Cu3Au-type Ni3Mn (uniaxial ε_[001] = +2%, ε⊥ = 0) was studied in PET-OMat-S (machine-learned potential), where its lowest optical phonon at the zone centre (negative if imaginary) equals 199.6 cm⁻¹.
MoN2F4 (P-1) (at 2 GPa) was studied in rVV10, where its lowest optical phonon at the zone centre (negative if imaginary) equals 34.56 cm⁻¹.
MgAl2O4 spinel (Fd-3m) (-1% uniaxial strain along [110]) was studied in DFT (r2SCAN), where its lowest optical phonon at the zone centre (negative if imaginary) equals 262.2 cm⁻¹, its mean electronic relative permittivity equals 2.900 and its long-wavelength refractive index (mean over directions) equals 1.703. In the lab, unstrained MgAl2O4 (Fd-3m) shows an electronic permittivity of 3 (square of refractive index) and a refractive index of 1.72 (mean index).
orthorhombic Al3CuAgPt (Pmm2, #25) was studied in PET-OMAD-S (machine-learned potential), where its lowest optical phonon at the zone centre (negative if imaginary) equals 81.43 cm⁻¹.
tetragonal ZnNi2Mo (P4/mmm, #123) was studied in DFT (r2SCAN), where its lowest optical phonon at the zone centre (negative if imaginary) equals 142.2 cm⁻¹.
Li2CaSiS4 (I-42m) was studied in PET-MAD-S 1.6 (machine-learned potential), where its lowest optical phonon at the zone centre (negative if imaginary) equals 124.5 cm⁻¹.
Within r2SCAN+D3(BJ), 1T-TiS2 (+2.25% shear deformation between [11-20] and [1-100]) is found to have a lowest optical phonon at the zone centre (negative if imaginary) of 136.9 cm⁻¹.
trigonal Zn2HgCd3S6 (P3m1, #156) was studied in DFT (r2SCAN), where its lowest optical phonon at the zone centre (negative if imaginary) equals 22.50 cm⁻¹, its mean lattice thermal conductivity at 300 K equals 2.646 W/(m K), its lattice thermal conductivity across the c axis at 300 K equals 3.293 W/(m K) and its mean lattice thermal conductivity at 300 K with a single isotope of each element equals 2.710 W/(m K).
tetragonal Rh3Nb2Ta (P4/mmm, #123) was studied in DFT (PBEsol), where its lowest optical phonon at the zone centre (negative if imaginary) equals 80.37 cm⁻¹.
Within DFT (PBEsol), tetragonal Cu2RhIr (P4mm, #99) is found to have a lowest optical phonon at the zone centre (negative if imaginary) of 120.3 cm⁻¹, a resistivity from phonons at 300 K (in the basal plane) of 15.13 μΩ cm, a resistivity from phonons at 300 K (along c) of 15.84 μΩ cm, an electron-phonon coupling constant λ of 0.321 and an electrons' mean free path at 300 K of 6.869 nm.
hcp Fe (P63/mmc, #194) (+1.5% biaxial strain in (11-20), no Poisson relaxation) was studied in DFT-LDA, where its lowest optical phonon at the zone centre (negative if imaginary) equals 241.9 cm⁻¹.
monoclinic CdZnBa (C2/m, #12) was studied in DFT (PBEsol), where its lowest optical phonon at the zone centre (negative if imaginary) equals 49.09 cm⁻¹, its electron-phonon coupling constant λ equals 0.421 and its electrons' mean free path at 300 K equals 5.652 nm.
Within DFT (PBEsol), monoclinic GaAl2Zr6C3 (C2/m, #12) (-1% (001) biaxial strain) is found to have a lowest optical phonon at the zone centre (negative if imaginary) of 92.88 cm⁻¹.
rhombohedral ordered In0.2Al0.8Sb0.6As0.4 (R3m, #160) was studied in SevenNet-0 (machine-learned potential), where its lowest optical phonon at the zone centre (negative if imaginary) equals 33.16 cm⁻¹.
cubic Rh6Gd2BC (Fm-3m, #225) was studied in MACE-MPA-0 (machine-learned potential), where its lowest optical phonon at the zone centre (negative if imaginary) equals 78.08 cm⁻¹.
Within DFT (PBEsol), CsAcOSe (R3m) is found to have a lowest optical phonon at the zone centre (negative if imaginary) of 45.56 cm⁻¹, a mean electronic relative permittivity of 4.926, a long-wavelength refractive index (mean over directions) of 2.219 and a birefringence (extraordinary less ordinary index) of -0.099.
Sc2TiZnC (P4/mmm) was studied in MACE-MPA-0 (machine-learned potential), where its lowest optical phonon at the zone centre (negative if imaginary) equals 93.11 cm⁻¹.
Within DFT (r2SCAN), monoclinic ordered In0.75Al0.25P0.75As0.25 (Cm, #8) is found to have a lowest optical phonon at the zone centre (negative if imaginary) of 52.29 cm⁻¹.
Within DFT (PBEsol), monoclinic CdRbCs2F6 (C2/m, #12) is found to have a lowest optical phonon at the zone centre (negative if imaginary) of 20.44 cm⁻¹.
Within DFT (PBEsol), Mo3IrRhAl3 (P3m1) is found to have a lowest optical phonon at the zone centre (negative if imaginary) of 106.5 cm⁻¹, a resistivity from phonons at 300 K (in the basal plane) of 47.57 μΩ cm, a resistivity from phonons at 300 K (along c) of 107.2 μΩ cm, an electron-phonon coupling constant λ of 0.553 and an electrons' mean free path at 300 K of 3.133 nm.
Within hybrid DFT (HSE06), tetragonal Rh3Ir5 (P4/mmm, #123) is found to have a lowest optical phonon at the zone centre (negative if imaginary) of 68.92 cm⁻¹.
Within DFT (r2SCAN), tetragonal Ta7Ti (P4/mmm, #123) is found to have a lowest optical phonon at the zone centre (negative if imaginary) of 78.73 cm⁻¹.
Within SevenNet-l3i5 (machine-learned potential), orthorhombic CuIrTi (Cmcm, #63) (cell parameters taken from TiCoCu) is found to have a lowest optical phonon at the zone centre (negative if imaginary) of 56.07 cm⁻¹.
Within GFN1-xTB (tight binding), trigonal ordered W0.5Mo0.5S1.75Se0.25 (P3m1, #156) (-1.5% (0001) biaxial strain) (remark: doubtful: it relaxed to a cell whose proportions differ from the given one's by over 8%) is found to have a lowest optical phonon at the zone centre (negative if imaginary) of 14.99 cm⁻¹.